DFT results

Formula	Case	Method	Remark	Initial-state ΔBE(O 1s) vs. the O mean in the defect-free film [eV]	Initial-state O 1s core-level binding energy shift relative to the same atom in the defect-free structure [eV]
amorphous InGaZnO₄ with a low mass density of 4.75 g cm⁻³	O atom (bonded to 2 Ga and 1 Zn; 2.99 Å from the defect) at an O vacancy (charge 0; the missing O was bonded to 1 In, 2 Ga and 1 Zn; nearest metals Ga at 1.6 Å, In at 2.1 Å, Ga at 2.2 Å, Zn at 2.5 Å and Ga at 2.9 Å)	DFT-r2SCAN	not checked against measurements; a learned potential made the glass; with the core hole its sign may differ	-0.04	-0.35